Computed values

Compound, Case, Functional, Remark, Result
a-SiO₂ with a surface OH coverage of 4.1 per nm², "reaction AsH3 → AsH2* + H* (with the H going to the surface's O, opening one of the surface's Si-O bonds), 10 Pa gas pressure, 1.45 nm² cell", transition-state theory on optB88-vdW//r²SCAN+rVV10, r2SCAN+rVV10 missed its lab check on sticking probabilities; one patch of a glass that a learned potential made; the slab has a lower form, "Arrhenius activation energy of the reaction from the adsorbed state (250 °C) 2.20 eV; log10 of the rate constant of the reaction from the adsorbed state in s⁻¹ (250 °C) -9.2; log10 of the reverse rate constant in s⁻¹ (250 °C) 2.4; log10 of the forward rate per site in s⁻¹, ignoring the reverse reaction (250 °C) -15.8"
a-HfO₂ with a surface OH coverage of 6.7 per nm², "reaction O-H* + HfCp(NMe2)3 → O-Hf(C5H5)(NMe2)2* + HNMe2 (HfCp(NMe2)3 = (cyclopentadienyl)tris(dimethylamido)hafnium) at a full inhibitor layer of iodoethane (bound by EtI → C2H5* + I*; 1.7 per nm²), less one molecule per cell,, 10 Pa gas pressure, 1.19 nm² cell", transition-state theory on HSE06-D3(BJ)//r²SCAN+rVV10, not checked against measurements; one patch of a glass that a learned potential made; with estimated vibrations, Arrhenius activation energy of the reaction from the adsorbed state (250 °C) 0.53 eV; log10 of the rate constant of the reaction from the adsorbed state in s⁻¹ (250 °C) 6.7; log10 of the reaction probability per collision (250 °C) 0.0
a-Al₂O₃ with a surface OH coverage of 7.2 per nm², "reaction O-H* + Hf(OtBu)4 → O-Hf(OtBu)3* + tBuOH (Hf(OtBu)4 = tetrakis(tert-butoxo)hafnium), 10 Pa gas pressure, 2.22 nm² cell", transition-state theory on rev-vdW-DF2//r²SCAN+rVV10, "this method missed its lab check on sticking probabilities; an approximate top, which may be no true saddle; includes a surface proton's move; one patch of a glass that a learned potential made; other bonds change too; the slab has a lower form", Arrhenius activation energy of the reaction from the adsorbed state (250 °C) 0.23 eV; log10 of the rate constant of the reaction from the adsorbed state in s⁻¹ (250 °C) 10.0
bare TiN(100), "reaction [C4H7O]* + Hf(NMe2)4 → NMe2* + [C4H7O]Hf(NMe2)3* (Hf(NMe2)4 = tetrakis(dimethylamido)hafnium) at a full inhibitor layer of butanal (bound by butanal → C4H7O* + ½ H2; 5.6 per nm²), 1.78 nm² cell, gas at 10 Pa", transition-state theory on rev-vdW-DF2//r²SCAN+rVV10, "not checked against measurements; from a constrained structure, not a true saddle; with estimated vibrations", Arrhenius activation energy of the reaction from the adsorbed state (250 °C) 3.89 eV; log10 of the rate constant of the reaction from the adsorbed state in s⁻¹ (250 °C) -29.7; log10 of the reaction probability per collision (250 °C) -44.1
"NH₂/NH-terminated amorphous Si₃N₄ (4.3 NH₂/nm², 4.3 NH/nm²)", "reaction toluidine → C7H8N* + H* (by N-H scission, opening one of the surface's Si-N bonds; toluidine = p-toluidine), 10 Pa gas pressure, 1.16 nm² cell", transition-state theory on rev-vdW-DF2//r²SCAN+rVV10, this method missed its lab check on sticking probabilities; its edge-sharing tetrahedra may be unusually reactive; one patch of a glass that a learned potential made; the slab has a lower form, Arrhenius activation energy of the reaction from the adsorbed state (250 °C) 1.46 eV; log10 of the rate constant of the reaction from the adsorbed state in s⁻¹ (250 °C) -2.1; log10 of the reverse rate constant in s⁻¹ (250 °C) -4.7; log10 of the reaction probability per collision (250 °C) -13.2
"amorphous WO3 with 4.1 OH per nm² (a model of tungsten's native oxide), carrying the product of O-H* + Ru(EtCp)2 → O-Ru(EtCp)* + EtCpH", "reaction Ru(EtCp)* + H2 → RuH(EtCp)* + H* (with that H on an atom that held the fragment), 10 Pa gas pressure, 1.46 nm² cell", transition-state theory on HSE06-D3(BJ)//r²SCAN+rVV10, "not checked against measurements; its electronic state is in doubt; may be too low, as electrons probably enter the slab's coarsely sampled conduction band; one patch of a glass that a learned potential made", "Arrhenius activation energy of the reaction from the adsorbed state (250 °C) 1.40 eV; log10 of the rate constant of the reaction from the adsorbed state in s⁻¹ (250 °C) -0.4; log10 of the reverse rate constant in s⁻¹ (250 °C) 7.3; log10 of the forward rate per site in s⁻¹, ignoring the reverse reaction (250 °C) -7.1"
clean (110) surface of tungsten, "reaction Ta(NtBu)(NMe2)3 → C10H26N4Ta* + H* (by C-H scission; Ta(NtBu)(NMe2)3 = (tert-butylimido)tris(dimethylamido)tantalum), 10 Pa gas pressure, 1.13 nm² cell", transition-state theory on r²SCAN+rVV10, this method missed its lab check on sticking probabilities; with estimated vibrations, Arrhenius activation energy of the reaction from the adsorbed state (250 °C) 0.40 eV; log10 of the prefactor of the reaction from the adsorbed state in s⁻¹ (250 °C) 13.4; log10 of the rate constant of the reaction from the adsorbed state in s⁻¹ (250 °C) 9.5; log10 of the reverse rate constant in s⁻¹ (250 °C) -4.7; log10 of the reaction probability per collision (250 °C) 0.0
clean (0001) surface of ruthenium, "reaction Ru(EtCp)2 → C14H17Ru* + H* (by C-H scission; Ru(EtCp)2 = bis(ethylcyclopentadienyl)ruthenium) at a full inhibitor layer of 1-hexyne (bound by BuCCH → C6H9* + ½ H2; 6.3 per nm²), less one molecule per cell,, 10 Pa gas pressure, 1.57 nm² cell", transition-state theory on r²SCAN+rVV10, not checked against measurements; with estimated vibrations, Arrhenius activation energy of the reaction from the adsorbed state (250 °C) 2.27 eV; log10 of the prefactor of the reaction from the adsorbed state in s⁻¹ (250 °C) 12.8; log10 of the rate constant of the reaction from the adsorbed state in s⁻¹ (250 °C) -9.0; log10 of the reverse rate constant in s⁻¹ (250 °C) 11.6; log10 of the reaction probability per collision (250 °C) -22.3
bare Cu(111), "reaction [C8H17S]* + HfCp(NMe2)3 → NMe2* + [C8H17S]Hf(C5H5)(NMe2)2 (HfCp(NMe2)3 = (cyclopentadienyl)tris(dimethylamido)hafnium) at a full inhibitor layer of 1-octanethiol (bound by OctSH → C8H17S* + ½ H2; 6.1 per nm²), 1.48 nm² cell, gas at 10 Pa", transition-state theory on r²SCAN+rVV10, "not checked against measurements; a surface atom is drawn up, over an unknown barrier; an inhibitor lifts off the surface, over an unknown barrier; from a constrained structure, not a true saddle; with estimated vibrations", Arrhenius activation energy of the reaction from the adsorbed state (250 °C) 5.01 eV; log10 of the prefactor of the reaction from the adsorbed state in s⁻¹ (250 °C) 12.7; log10 of the rate constant of the reaction from the adsorbed state in s⁻¹ (250 °C) -35.5; log10 of the reaction probability per collision (250 °C) -51.1
hydrogen-terminated silicon (110) surface with one H atom on each topmost Si, "reaction Si-H* + SiCl4 → Si-Cl* + SiHCl3, 10 Pa gas pressure, 1.25 nm² cell", transition-state theory on optB88-vdW//r²SCAN+rVV10, r2SCAN+rVV10 missed its lab check on sticking probabilities, Arrhenius activation energy of the reaction from the adsorbed state (250 °C) 1.86 eV; log10 of the rate constant of the reaction from the adsorbed state in s⁻¹ (250 °C) -6.0; log10 of the reverse rate constant in s⁻¹ (250 °C) -7.5; log10 of the reaction probability per collision (250 °C) -18.7
clean (110) surface of molybdenum, "reaction [CHO2]* + Mo(CO)6 → [CHO2]Mo(CO)5* + CO at a full inhibitor layer of HCOOH (bound by HCOOH → CHO2* + ½ H2; 7.2 per nm²), less one molecule per cell,, 10 Pa gas pressure, 1.54 nm² cell", transition-state theory on r²SCAN+rVV10, not checked against measurements; with estimated vibrations, Arrhenius activation energy of the reaction from the adsorbed state (250 °C) 1.66 eV; log10 of the prefactor of the reaction from the adsorbed state in s⁻¹ (250 °C) 13.1; log10 of the rate constant of the reaction from the adsorbed state in s⁻¹ (250 °C) -2.9; log10 of the reverse rate constant in s⁻¹ (250 °C) -1.3; Arrhenius activation energy of desorption of the gaseous product (250 °C) 1.65 eV; log10 of the prefactor of desorption of the gaseous product in s⁻¹ (250 °C) 17.6
clean (0001) surface of cobalt, "reaction BuSH → SBu* + H* (by S-H scission; BuSH = butanethiol), 10 Pa gas pressure, 0.84 nm² cell", transition-state theory on r²SCAN+rVV10, this method missed its lab check on sticking probabilities, Arrhenius activation energy of the reaction from the adsorbed state (250 °C) 0.22 eV; log10 of the prefactor of the reaction from the adsorbed state in s⁻¹ (250 °C) 12.4; log10 of the rate constant of the reaction from the adsorbed state in s⁻¹ (250 °C) 10.3; log10 of the reverse rate constant in s⁻¹ (250 °C) -0.4; log10 of the reaction probability per collision (250 °C) 0.0